DFT results

Task: estimate the HSE06 on r²SCAN geometries result for an O atom (bonded to 3 Ga at 1.87 to 2.01 Å) in amorphous In-Ga oxide (In:Ga = 1:1) (defect-free, quenched sample 7) (remark: such values missed their lab check; a learned potential made the glass).
Answer: quadrupole coupling C_Q of ¹⁷O 5.16 MHz

Task: estimate the DFT (r2SCAN) result for an O atom (bonded to 3 Ga at 1.82 to 1.91 Å) in non-crystalline In–Ga–Zn oxide with [In]:[Ga]:[Zn] = 1:3:2 (defect-free, quenched sample 8) (remark: such values missed their lab check; a learned potential made the glass).
Answer: quadrupole coupling C_Q of ¹⁷O 5.53 MHz and field-gradient asymmetry η 0.12

Task: estimate the DFT (r2SCAN) result for an O atom (bonded to 1 Ga and 2 Zn; to 1 In, 1 Ga and 2 Zn without the defect; 2.75 Å from the defect) at an O vacancy (charge +2; the missing O was bonded to 1 In and 2 Zn; nearest metals Zn at 2.0 Å, Zn at 2.4 Å, In at 2.7 Å, Ga at 3.1 Å and Ga at 3.5 Å) in amorphous In-Ga-Zn oxide (In:Ga:Zn = 1:1:2) (remark: such values missed their lab check; a learned potential made the glass).
Answer: quadrupole coupling C_Q of ¹⁷O 3.17 MHz and field-gradient asymmetry η 0.69

Task: estimate the HSE06 on r²SCAN geometries result for an O atom (bonded to 2 Ga and 1 Zn at 1.83 to 1.94 Å) (the higher in coupling of 2 such) in a-Ga-Zn-O (cation ratio Ga:Zn = 2:1) (defect-free, quenched sample 3) (remark: such values missed their lab check; a learned potential made the glass).
Answer: quadrupole coupling C_Q of ¹⁷O 6.25 MHz

Q: What does DFT (r2SCAN) give for an O atom (bonded to 2 In, 1 Ga and 1 Zn; 3.94 Å from the defect) at an O vacancy holding one H (charge +1; as H on metal; the missing O was bonded to 2 In, 1 Ga and 1 Zn; nearest metals Ga at 1.8 Å, Zn at 2.1 Å, In at 2.2 Å, In at 2.5 Å and In at 3.4 Å) in non-crystalline In–Ga–Zn oxide with [In]:[Ga]:[Zn] = 3:2:1 (remark: such values missed their lab check; a learned potential made the glass)?
A: The quadrupole coupling C_Q of ¹⁷O is -3.77 MHz and the field-gradient asymmetry η is 0.22.

Q: What does HSE06 on r²SCAN geometries give for an O atom (bonded to 4 In at 2.07 to 2.34 Å) in a-In-Zn-O (cation ratio In:Zn = 2:1) (defect-free, quenched sample 8) (remark: such values missed their lab check; a learned potential made the glass)?
A: The quadrupole coupling C_Q of ¹⁷O is 3.13 MHz.

Task: estimate the DFT (r2SCAN) result for an O atom (bonded to 2 In and 2 Zn; 3.92 Å from the defect) at an O vacancy (charge 0; the missing O was bonded to 5 Zn; nearest metals Zn at 1.7 Å, Zn at 1.8 Å, Zn at 2.0 Å, Zn at 2.1 Å and Zn at 2.5 Å) in a-In-Zn-O (cation ratio In:Zn = 1:2) (remark: such values missed their lab check; a learned potential made the glass; it may ionize in a larger cell; the sign means little, as η is near 1).
Answer: quadrupole coupling C_Q of ¹⁷O -0.72 MHz and field-gradient asymmetry η 0.91

Q: What does DFT (r2SCAN) give for an O atom (bonded to 4 In at 2.08 to 2.58 Å) in a-In-Zn-O (cation ratio In:Zn = 5:1) (defect-free, quenched sample 7) (remark: such values missed their lab check; a learned potential made the glass)?
A: The quadrupole coupling C_Q of ¹⁷O is 4.49 MHz and the field-gradient asymmetry η is 0.46.

Q: What does HSE06 on r²SCAN geometries give for an O atom (bonded to 1 In, 1 Ga and 2 Zn at 1.89 to 2.31 Å) in non-crystalline In–Ga–Zn oxide with [In]:[Ga]:[Zn] = 2:1:3 (defect-free, quenched sample 7) (remark: such values missed their lab check; a learned potential made the glass)?
A: The quadrupole coupling C_Q of ¹⁷O is -2.06 MHz.

Task: estimate the DFT (r2SCAN) result for an O atom (bonded to 3 In and 1 Ga; 3.58 Å from the defect) at an O vacancy holding one H (charge -1; as H on metal; the missing O was bonded to 3 In and 1 Ga; nearest metals In at 1.9 Å, In at 2.0 Å, Ga at 2.1 Å, In at 2.7 Å and Ga at 3.7 Å) in amorphous In-Ga oxide (In:Ga = 3:1) (remark: such values missed their lab check; a learned potential made the glass; it may ionize in a larger cell; metals trap two of the electrons, and in HSE06 such forms are almost never as stable as charge +1).
Answer: quadrupole coupling C_Q of ¹⁷O 1.61 MHz and field-gradient asymmetry η 0.29

Task: estimate the LAK on r²SCAN geometries result for an O atom (bonded to 3 Ga; 3.19 Å from the defect) at two interstitial H from a split H2 (charge 0; as one H on metal and a hydroxyl; the metals nearest to either H are Ga at 1.6 Å, Ga at 2.4 Å, Ga at 2.5 Å, Zn at 2.8 Å and Ga at 3.0 Å) in a-Ga-Zn-O (cation ratio Ga:Zn = 5:1) (remark: such values missed their lab check; a learned potential made the glass).
Answer: quadrupole coupling C_Q of ¹⁷O 5.47 MHz

Q: What does DFT (r2SCAN) give for an O atom (bonded to 4 Zn; 2.20 Å from the defect) at interstitial H (charge -1; as a hydroxyl; nearest metals Zn at 2.2 Å, Zn at 2.3 Å, Zn at 2.4 Å, Zn at 2.4 Å and Zn at 2.5 Å) in a-In-Zn-O (cation ratio In:Zn = 1:5) (remark: such values missed their lab check; a learned potential made the glass; metals trap two of the electrons, and in HSE06 such forms are almost never as stable as charge +1; includes a lasting rearrangement of the glass)?
A: The quadrupole coupling C_Q of ¹⁷O is -2.74 MHz and the field-gradient asymmetry η is 0.50.

Q: What does LAK on r²SCAN geometries give for an O atom (bonded to 2 In, 1 Ga and 1 Zn; to 2 In and 1 Zn without the defect; 2.53 Å from the defect) at interstitial H (charge -1; as H on metal; nearest metals Zn at 1.6 Å, In at 1.9 Å, Ga at 2.8 Å, In at 2.9 Å and Ga at 3.0 Å) in amorphous In-Ga-Zn oxide (In:Ga:Zn = 4:1:1) (remark: such values missed their lab check; a learned potential made the glass; usually not the lowest form at this charge; includes a lasting rearrangement of the glass)?
A: The quadrupole coupling C_Q of ¹⁷O is -1.77 MHz.

Task: estimate the DFT (r2SCAN) result for an O atom (bonded to 2 In and 2 Ga; 3.29 Å from the defect) at an O vacancy holding one H (charge +1; as H on metal; the missing O was bonded to 1 In, 1 Ga and 2 Zn; nearest metals Zn at 1.9 Å, Zn at 1.9 Å, In at 2.2 Å, Ga at 2.5 Å and Ga at 3.6 Å) in non-crystalline In–Ga–Zn oxide with [In]:[Ga]:[Zn] = 1:4:1 (remark: such values missed their lab check; a learned potential made the glass).
Answer: quadrupole coupling C_Q of ¹⁷O -2.47 MHz and field-gradient asymmetry η 0.83

Q: What does HSE06 on r²SCAN geometries give for an O atom (of a hydroxyl; neighbours Zn at 2.11 Å (which has 4 O), In at 2.17 Å (5 O), In at 2.34 Å (6 O); H at 0.980 Å; 0.98 Å from the defect) at interstitial H (charge +1; as a hydroxyl; nearest metals Zn at 2.4 Å, In at 2.5 Å, Zn at 2.7 Å, In at 2.8 Å and Ga at 2.8 Å) in non-crystalline In–Ga–Zn oxide with [In]:[Ga]:[Zn] = 3:1:2 (remark: such values missed their lab check; a learned potential made the glass)?
A: The quadrupole coupling C_Q of ¹⁷O is -5.52 MHz and the field-gradient asymmetry η is 0.73.

Q: What does LAK on r²SCAN geometries give for an O atom (neighbours In at 2.05 Å (which has 5 O), In at 2.07 Å (6 O), In at 2.13 Å (6 O); 3.35 Å from the defect) at an O vacancy holding one H (charge +1; as H on metal; the missing O was bonded to 2 In and 1 Ga; nearest metals Ga at 2.0 Å, In at 2.3 Å, In at 2.7 Å, Zn at 3.7 Å and Ga at 3.8 Å) in non-crystalline In–Ga–Zn oxide with [In]:[Ga]:[Zn] = 10:1:1 (remark: such values missed their lab check; a learned potential made the glass)?
A: The quadrupole coupling C_Q of ¹⁷O is 5.35 MHz and the field-gradient asymmetry η is 0.47.